First-principles data

We ran r²SCAN ΔSCF on r²SCAN+rVV10 geometries on a Cl atom (in AlCl2; bonded to Al, and to Pt of the surface) of the adsorbed product of the step AlCl3 → AlCl2* + Cl* on clean Pt(111) (surface coverage 0.94 nm⁻²) (remark: not checked against measurements; the program warned about the relaxation's electronic state; the product may have lower forms) and found that its Cl 2p3/2 binding energy shift relative to Cl bonded to Al in gas-phase AlCl3 (work function of the adsorbate-free surface added) is -2.56 eV, its Cl 2p3/2 BE shift, initial-state part (adsorbate-free surface WF added, reference: Cl bonded to Al in gas-phase AlCl3) is 0.57 eV and its electronic relaxation part of the work-function-corrected chlorine 2p3/2 XPS shift vs. Cl attached to Al in AlCl3 vapour (Φ of the adsorbate-free surface added) is -3.13 eV. When the reaction OH* + N2H4 → NHNH2* + H2O (surface group's replacement) on hydroxylated α-Al2O3(0001) surface bearing 15.3 bridging OH per nm² (1.37 nm² supercell) is calculated with r²SCAN+rVV10, the TS bond length of the new H-O bond is 1.16 Å, the TS bond length of the new Al-N bond is 1.93 Å, the TS bond length of the scissile N-H bond is 1.42 Å, the interatomic Al-O distance at the TS for the shorter of two bonds that break is 1.81 Å, the transition-state Al-O bond length, longer of the two bonds broken is 3.23 Å and the TS imaginary frequency (lower bound) is 965 cm⁻¹. We ran HSE06 + one-dimensional multiphonon theory on osmium replacing germanium in rutile GeO2 (N↑ − N↓ equivalent to 2 μB at q = 0 and 1 μB at q = -1) (remark: other routes probably dominate; such values missed their lab check badly, and real capture can be far faster) and found that its σ_n (direct multiphonon, 300 K, q = 0) is 2e-24 cm², its σ_n (direct multiphonon, 150 K, q = 0) is 1.3e-24 cm², its σ_n (direct multiphonon, 450 K, q = 0) is 4e-24 cm², its direct multiphonon electron capture coefficient at 300 K for the defect in charge state 0 is 4.5e-17 cm³/s and its local Arrhenius activation energy of the electron-capture cross-section σ_n at about 300 K, trap charge 0 before capture is 0.04 eV. When h-BN-like bulk Al0.67Sc0.33N (layers kept flat) with 2.08% cation-site Zn and 2.08% anion-site O substitution (zero pressure, one Al31Sc16ZnN47O SQS) is calculated with HSE06 on r²SCAN+rVV10 geometries (remark: not checked against measurements), the valence band edge relative to the wurtzite VBM, with levels aligned at the anions is 1.12 eV and the CBO with respect to the wurtzite phase (anion-aligned, positive if higher than in wurtzite) is -0.54 eV. When a complex of magnesium replacing aluminum and titanium replacing aluminum in wurtzite AlN [P6_3mc] (charge -1, spin 1/2, about Cs symmetry, nucleus: Ti with 4 N at 1.90 to 2.09 Å, part of the defect and with the most spin) is calculated with r²SCAN on HSE06 geometries (remark: transition-metal guests' couplings missed their lab check; much of the isotropic part may be the PAW potential's error; the orbital term is left out, and may be large; in a test radical the isotropic part was over 25% off the all-electron value), the isotropic hyperfine parameter a for ⁴⁷Ti is 25.2 MHz. We ran HSE06 ΔSCF on r²SCAN+rVV10 geometries on a C atom (in C4F4; bonded to 2 C, and to Hf of the surface) of reacted hexafluorobutadiene (split into C4F4 (on Hf and O) and 2 × F (on Hf)) on bare monoclinic-phase HfO2 (001) substrate (surface coverage 0.95 nm⁻²) (remark: its lab check passed, but had no case like this; the surface is metastable, as it has a lower form; other products may be lower; less sure, as electrons probably drifted into a level that the hole pulls down) and found that its E_B(C 1s) (adsorbate-free surface E_vac = 0, calibrated to one experimental line) is 290.27 eV. We ran scalar-relativistic CCSD(T) on a neutral Ca atom interacting with a neutral V atom in vacuum (b = 0 trajectory on the lowest electronic state found, as a function of relative translational energy) (remark: not checked against measurements) and found that its minimum internuclear distance at a collision energy of 10 eV is 1.496 Å, its minimum internuclear distance at a collision energy of 100 eV is 0.934 Å, its minimum internuclear distance at a collision energy of 300 eV is 0.705 Å, its minimum internuclear distance at a collision energy of 1000 eV is 0.4858 Å and its minimum internuclear distance at a collision energy of 3000 eV is 0.3243 Å. When the reaction Hf(CH3O)(MeCp)2(CH3)* + H* → Hf(CH3O)(MeCp)2* + CH4* on Hf/N-terminated HfN(100) is calculated with r²SCAN+rVV10//rev-vdW-DF2 (remark: this method puts whole depositions too far uphill), the reaction energy with each species adsorbed separately is 0.22 eV. We ran PBEsol + non-self-consistent spin-orbit coupling on rescaled r²SCAN geometries on a free-standing 0.76 nm thick (111) film of OsSi [Pm-3m] (9 atomic layers, both faces Si-terminated, 300 K, current along [10-1]) (remark: not checked against measurements) and found that its ballistic conductance per unit width is 5.68 G₀/nm, its ballistic conductance per unit area is 0.577 ×10¹⁵ S/m², its ballistic conductance per unit area relative to bulk is 1.69 and its CRTA conductivity divided by the bulk value at identical τ is 1.01. When HfS2 in space group P-3m1 doped to 6.2×10²⁰ cm⁻³ with As on the S sublattice (2.08% of sites) (ordered uncharged dopants in a bulk layered crystal, r2SCAN+rVV10-optimized lattice of the undoped material, spin-orbit effects ignored) is calculated with TASK on r²SCAN+rVV10 geometries (remark: not checked against measurements; the valence band edge is ill-defined), the calculated average energy above E_V of the second-lowest minority-spin defect band in the gap is 0.88 eV, the calculated minimum of the second-lowest minority-spin dopant-induced band in the gap relative to the valence band maximum is 0.83 eV, the calculated upper band edge of the second-lowest minority-spin defect band in the gap, relative to the valence band top is 0.92 eV, the occupation of the second minority-spin in-gap impurity band counted up from the lowest is 0.0 %, the As character of the second-lowest minority-spin in-gap impurity band is 37 % and the contribution from atoms neighbouring the As impurity to the second-lowest-lying minority-spin defect band in the gap is 23 %. We ran TASK on an O vacancy near the interface of orthorhombic Hf0.5Zr0.5O2(100) on amorphous Al2O3 (distance to interface 1 = 4.2 Å, in a-Al2O3, Al coordination number 3) (remark: one site in one model; not converged with the cell's size; a lower structure may be missing; the same calculation in HSE06 missed its lab check) and found that its effective correlation energy U_eff at charge state +1 is -0.40 eV. We ran binary-encounter-Bethe (BEB) theory on G0W0 levels//ωB97X-D3(BJ) on gaseous SeMe(OtBu) (name: (tert-butoxo)(methyl)selenium) (remark: not checked against measurements) and found that its ionization rate constant K_iz for Maxwellian electrons at T_e = 2 eV is 6.9e-16 m³/s, its ionization rate constant K_iz for Maxwellian electrons at T_e = 3 eV is 4.9e-15 m³/s, its ionization rate constant K_iz for Maxwellian electrons at T_e = 5 eV is 3e-14 m³/s and its ionization rate constant K_iz for Maxwellian electrons at T_e = 10 eV is 1.5e-13 m³/s. We ran PBEsol on HSE06 geometries on a complex of gallium replacing silicon and oxygen replacing carbon in 4H-CSi (4H polytype, charge 0, spin 1/2, on the hexagonal site of Si and the quasi-cubic site of C, about C1 symmetry, nucleus: C with 4 Si at 1.88 to 1.89 Å, 4.6 Å from the atom with the most spin) and found that its A_iso(¹³C) is 30.3 MHz, its ¹³C anisotropic hyperfine parameter b (A∥ = a + 2b) is 1.01 MHz and its net unpaired spin inside the atomic Voronoi polyhedron is 0.014 electrons. We ran r2SCAN on a Si dangling bond (backed by two Si and one Ge) with B in place of the Si near the interface of SiO2 on Si0.5Ge0.5(001) strained to Si (in the Si0.5Ge0.5, 0.8 Å away from interface 2) (remark: one site in one model; not checked against measurements) and found that its passivation reaction energy (negative if exothermic) exchanging atoms with α-rhombohedral B and Si (Fermi level at mid-gap of Si0.5Ge0.5) is 0.66 eV. We ran r²SCAN+rVV10 with HSE06 band edges on scandium replacing germanium in orthorhombic GeSe (remark: this method missed its lab check) and found that its most positive stable charge is 1 e and its lowest charge state that is stable is -1 e. We ran r2SCAN on Zn on Ga's site with added H near the interface of Si3N4 on the polar faces of GaN (3.5 Å into the GaN from its (0001) gallium-face interface with Si3N4 (interface 1)) (remark: one site in one model; its depth differs with its charge; this method missed its lab check) and found that its relaxed N-H bond length, charge 0 is 1.024 Å, its N-H stretch harmonic vibrational frequency in the 0 charge state is 3376 cm⁻¹, its anharmonic N-H stretch LVM frequency, charge state 0 is 3217 cm⁻¹, its harmonic ν̃(N–D) for defect charge 0 is 2467 cm⁻¹ and its ν_anh(N-D), charge 0 is 2382 cm⁻¹. When an O atom (bonded to 3 Ga; 3.62 Å from the defect) at an O vacancy holding one H (charge -1; as H on metal; the missing O was bonded to 2 In and 2 Ga; nearest metals Ga at 1.8 Å, In at 2.4 Å, Ga at 2.5 Å, In at 3.1 Å and In at 3.3 Å) in amorphous In-Ga-Zn-O (In:Ga:Zn = 2:3:1) is calculated with LAK on r²SCAN geometries (remark: such values missed their lab check; a learned potential made the glass; it may ionize in a larger cell; metals trap two of the electrons, and in HSE06 such forms are almost never as stable as charge +1), the ¹⁷O quadrupolar coupling constant C_Q is 5.80 MHz. We ran LAK on r²SCAN geometries on a Zn atom (bonded to 4 O; to 5 O without the defect; 2.21 Å from the defect) at an O vacancy (charge 0; the missing O was bonded to 2 Ga and 1 Zn; nearest metals Ga at 1.5 Å, Ga at 1.6 Å, Zn at 2.2 Å, Zn at 3.6 Å and Zn at 3.6 Å) in amorphous In-Ga-Zn-O (In:Ga:Zn = 1:4:1) (remark: such values missed their lab check; a learned potential made the glass) and found that its ⁶⁷Zn quadrupolar coupling constant C_Q is 21.5 MHz. We ran HSE06 (partly with r²SCAN force constants) + T-matrix on a substitutional strontium atom in C [Fd-3m] (q = +1, spin state 2S = 3) (remark: not checked against measurements; leaves out scattering by the defect's spin or reorientation; from a small supercell, whose images affect the defect strongly) and found that its lowest resonant phonon-scattering frequency, sharp or broad, from the scattering phase shifts is 4.0 THz. We ran r²SCAN+rVV10//rev-vdW-DF2 on the reaction Al(CH3)2Cl* → Al(CH3)Cl* + CH3* on Al-terminated RuAl(100) precovered with 3.1 (Cp) per nm² (surface cell area 1.61 nm²) (remark: the same calculation in rev-vdW-DF2 missed its lab check on clean surfaces' barriers; the saddle has no imaginary mode on a rigid slab; it binds differently on the clean surface; the clean surface's cell may differ in width) and found that its change in apparent activation energy relative to the clean surface, both measured from the gas phase is 1.32 eV. We ran HSE06 on r²SCAN geometries on an O atom (bonded to 2 In and 1 Zn; 2.68 Å from the defect) at interstitial H (charge -1; as a hydroxyl; nearest metals Zn at 2.3 Å, In at 2.4 Å, Zn at 2.5 Å, Zn at 2.6 Å and In at 3.1 Å) in non-crystalline In-Zn oxide of metal composition In:Zn = 1:2 (remark: such values missed their lab check; a learned potential made the glass; it may ionize in a larger cell; metals trap two of the electrons, and in HSE06 such forms are almost never as stable as charge +1; includes a lasting rearrangement of the glass) and found that its ¹⁷O quadrupolar coupling constant C_Q is 3.34 MHz. We ran optB88-vdW//rev-vdW-DF2 on the dissociation of adsorbed NH3 into adsorbed NH2 and H on AlCl-precovered Al/Co-terminated CoAl(110) (6.6 AlCl/nm²) (surface cell area 0.91 nm²) (remark: not checked against measurements) and found that its reaction energy with each species adsorbed separately is -0.15 eV. When the metal atom (of those within 4 Å) whose 1s level changes most at an O vacancy (charge +2) in amorphous In-Ga-Zn oxide (In:Ga:Zn = 4:1:1) is calculated with r2SCAN (remark: such values missed their lab check, which had only other elements; a learned potential made the glass; most sites include a lasting rearrangement of the glass), the mean absolute nuclear quadrupole coupling constant C_Q of indium-115 across 22 sites where that atom is indium is 241 MHz, the min abs(C_Q) for ¹¹⁵In over 22 sites where that atom is In is 93 MHz, the maximum magnitude of the ¹¹⁵In quadrupolar coupling constant C_Q over 22 In sites is 386 MHz and the variability (1 SD) in the magnitude of the ¹¹⁵In QCC (C_Q) across 22 In-occupied sites is 78 MHz. We ran HSE06 on r²SCAN geometries on an O atom (bonded to 2 Ga and 1 Zn; 3.43 Å from the defect) at an O vacancy with one H 2.7 Å away (charge -1; as H on metal; the missing O was bonded to 1 In and 2 Zn; the metals nearest to the vacant site are Zn at 1.2 Å, Zn at 1.8 Å, In at 2.3 Å, Ga at 2.9 Å and Ga at 2.9 Å) in amorphous-phase InGaZnO4 (remark: such values missed their lab check; a learned potential made the glass; metals trap two of the electrons, and in HSE06 such forms are almost never as stable as charge +1) and found that its ¹⁷O quadrupolar coupling constant C_Q is 5.88 MHz.